Computed values

- an As vacancy near the interface of pseudomorphic In0.5Ga0.5As on InP(001), 3.7 Å into the In0.5Ga0.5As from interface 1, at a site bonded to 2 Ga + 2 In: HSE (remark: one site in one model; one charge is only metastable; not converged with the cell's size; this method missed its lab check) defect transition level (+1/-1) above EV of In0.5Ga0.5As 0.73 eV, energy from the +1/-1 defect transition level up to the In0.5Ga0.5As CBM -0.21 eV, defect transition level (+1/-1) above EV of InP 1.19 eV, energy from the +1/-1 defect transition level up to the InP CBM 0.13 eV, defect transition level (0/-1) above EV of In0.5Ga0.5As 0.67 eV, energy from the 0/-1 defect transition level up to the In0.5Ga0.5As CBM -0.16 eV
- gaseous Ni(vtms)(CO)3⁺, doublet, cation of: tricarbonyl(vinyltrimethylsilane)nickel: ωB97X-D3(BJ) shortest Ni–C bond length (central atom to ligand) 1.972 Å, center-to-ligand d_max(Ni–C) 2.311 Å, C-Ni-C bond angle (min.) 98 degrees, largest angle subtended at Ni by two C atoms 117 degrees, smallest C-Ni-vtms angle 112 degrees, largest C-Ni-vtms angle 114 degrees
- Si(100)-(2×1) with 0.5 ML NH2 and 0.5 ML H (one of each on every dimer, NH2 all on one side of the row), band of the Hf-N stretch of NH bonded to Hf and Si (one mode per cell) at the reacting site after the step N-H* + HfCl4 → N-HfCl3* + HCl, simulation cell of 1.2 nm²: r²SCAN+rVV10 (remark: the product may have lower forms) mean bond distance of the stretching bonds 2.000 Å, k∥ (Cartesian, interatomic, along the bond) 17.6 eV/Å², contribution of the assigned motion to the band 72 %
- Zn2SnO4 (P4122) with Ce at 1.5×10²¹ cm⁻³ on 12.5% of Sn sites, periodic neutral impurities, r2SCAN lattice of the undoped host, spin-orbit coupling neglected: r²SCAN (remark: not checked against measurements) mean energy of the second-lowest Ce f level in the conduction band (above the valence band edge) 2.74 eV, bottom of the second-lowest Ce f level in the conduction band (above the valence band edge) 2.53 eV, top of the second-lowest Ce f level in the conduction band (above the valence band edge) 3.17 eV, filling of the second-lowest Ce f level in the conduction band 0.0 %, share on Ce of the second-lowest Ce f level in the conduction band 92 %